Computed values

Q: What does r²SCAN give for Ca2RuIrSi2 (space group P-4m2)?
A: The free-carrier plasma energy without interband screening is 2.75 eV, the minimum unscreened plasma energy over polarizations is 2.01 eV, the energy of the lowest plasmon mode is 0.66 eV, the transparency bandwidth above the plasmon resonance is 0.02 eV, the solar absorptance of an opaque sample is 53 % and the light transmittance τ_v of a 10 nm layer is 34 %.

Task: estimate the r²SCAN result for Al2Au6Ag (space group Amm2).
Answer: free-carrier plasma energy without interband screening 5.60 eV, minimum unscreened plasma energy over polarizations 5.35 eV, plasmonic FOM (−Re ε/Im ε) at 633 nm 0.99, solar absorptance of an opaque sample 27 %, light transmittance τ_v of a 10 nm layer 25 % and width of the hyperbolic region 0.00 eV